O7 Tl2 W2 (#2), (001) surface; r2SCAN; surface energy 0.2 J/m2
Na2BeO2 (C2/m), (101) surface; r2SCAN; surface energy 0.6 J/m2
Ge1 Ra1 Te4 Tl2 (#14), (11-1) surface; r2SCAN; surface energy 0.2 J/m2
Cu1 Li1 N4 P2 (#82), (102) surface; r2SCAN (remark: may be polar); surface energy 2.1 J/m2
Cu1 Ge1 Ni1 O4 (#74), (001) surface; r2SCAN+U; surface energy 1.2 J/m2
WC-type TaN, (30-31) surface; r2SCAN; surface energy 3.2 J/m2
LaNdAcMnPO3Te (P4/nmm), (001) surface; r2SCAN; surface energy 0.7 J/m2
H4 K2 Mg1 (#139), (001) surface; r2SCAN; surface energy 0.1 J/m2
SiO2 (C2/m), (010) surface; r2SCAN+rVV10; surface energy 0.8 J/m2; vs measured: SiO2 (amorphous): mean surface energy 0.27 J/m² (surface enthalpy)
LiCdBi (F-43m), (110) surface; r2SCAN+D4; surface energy 0.4 J/m2
In4 Mg3 Te9 (#5), (10-3) surface; r2SCAN+rVV10; surface energy 0.5 J/m2
D022 VPd3 (I4/mmm), (114) surface; r2SCAN; surface energy 1.9 J/m2
La2 O6 Ti1 V1 (#12), (100) surface; r2SCAN (remark: may be polar); surface energy 1.5 J/m2
TaNb2 (I4/mmm), (101) surface; r2SCAN; surface energy 2.5 J/m2
TaSiN2H (P3m1), (0001) surface; r2SCAN+rVV10 (remark: may be polar); surface energy 0.3 J/m2
ordered K0.5Li1.5S (#164), (01-11) surface; r2SCAN; surface energy 0.4 J/m2
Cs1 S2 Ti1 (#119), (211) surface; r2SCAN; surface energy 0.2 J/m2
HoPtAu (P-62m), (10-10) surface; r2SCAN; surface energy 1.4 J/m2
Mo2Re2H3 (Pbam), (010) surface; r2SCAN; surface energy 2.1 J/m2
CsVN2 (Fd-3m), (111) surface; r2SCAN+rVV10; surface energy 1.3 J/m2
Fe2 Ga1 Sm6 (#71), (011) surface; r2SCAN; surface energy 1.1 J/m2
Be3 Mn12 Nb8 Zn1 (#10), (010) surface, non-spin-polarized; PBEsol; surface energy 3.1 J/m2
In4 Mn1 Pd3 Ti8 (#123), (212) surface; r2SCAN; surface energy 1.6 J/m2
S6 Ta1 V1 (#6), (10-3) surface; r2SCAN; surface energy 0.1 J/m2